When an O atom (bonded to 1 In and 2 Ga at 1.83 to 2.11 Å) in low-density a-InGaZnO4 model with ρ = 5.24 g·cm⁻³ (defect-free, quenched sample 7) is calculated with r²SCAN with semicore states (remark: such values missed their lab check; a learned potential made the glass), the quadrupole coupling C_Q of ¹⁷O is 4.78 MHz.